Within PBEsol+U+V, monoclinic CoFeO5P [C2/c, no. 15] (element: Co) is found to have a mean U by linear response of 7.86 eV, a mean V to the ligands by linear response of 1.05 eV and a d share of the valence-band top by PBEsol+U+V of 16 %.
Within PBEsol+U+V, monoclinic F11NaVZr2 [C2/m, no. 12] (element: V) is found to have a mean U by linear response of 6.72 eV, a mean V to the ligands by linear response of 1.57 eV and a d share of the valence-band top by PBEsol+U+V of 84 %.
Within PBEsol+U+V, rhombohedral CoLaO3 (element: Co) is found to have a mean U by linear response of 8.18 eV, a mean V to the ligands by linear response of 1.01 eV and a d share of the valence-band top by PBEsol+U+V of 3 %.
Within PBEsol+U+V, pyrolusite (MnO2) (element: Mn) is found to have a mean U by linear response of 7.71 eV, a mean V to the ligands by linear response of 1.44 eV and a d share of the valence-band top by PBEsol+U+V of 0.0 %.
orthorhombic Cr2LiO4 [Pmc2_1, no. 26] (element: Cr) was studied in PBEsol+U+V, where its mean U by linear response equals 7.33 eV, its mean V to the ligands by linear response equals 1.33 eV and its d share of the valence-band top by PBEsol+U+V equals 26 %.
Within PBEsol+U+V, monoclinic AsCuFeO5 [C2/c, no. 15] (element: Fe) is found to have a mean U by linear response of 6.27 eV, a mean V to the ligands by linear response of 1.15 eV and a d share of the valence-band top by PBEsol+U+V of 11 %.
Ga3MoO6 [R-3] (element: Mo) was studied in PBEsol+U+V, where its mean U by linear response equals 4.51 eV, its mean V to the ligands by linear response equals 0.89 eV and its d share of the valence-band top by PBEsol+U+V equals 54 %.
Within PBEsol+U+V, AlCrMgO4 spinel [Imma, no. 74] (element: Cr) is found to have a mean U by linear response of 6.22 eV, a mean V to the ligands by linear response of 0.88 eV and a d share of the valence-band top by PBEsol+U+V of 15 %.
Within PBEsol+U+V, NiHfF6 [R-3] (element: Ni) is found to have a mean U by linear response of 8.15 eV, a mean V to the ligands by linear response of 1.15 eV and a d share of the valence-band top by PBEsol+U+V of 18 %.
Within PBEsol+U+V, monoclinic CrP2S6V [C2, no. 5] (element: Cr) is found to have a mean U by linear response of 6.82 eV, a mean V to the ligands by linear response of 0.47 eV and a d share of the valence-band top by PBEsol+U+V of 23 %.
Within PBEsol+U+V, MgMn2Cl6 [C2/m] (element: Mn) is found to have a mean U by linear response of 5.01 eV, a mean V to the ligands by linear response of 0.03 eV and a d share of the valence-band top by PBEsol+U+V of 20 %.
Within PBEsol+U+V, tetragonal CuMnS4W [P-42c, no. 112] (element: Mn) is found to have a mean U by linear response of 6.10 eV, a mean V to the ligands by linear response of 0.47 eV and a d share of the valence-band top by PBEsol+U+V of 54 %.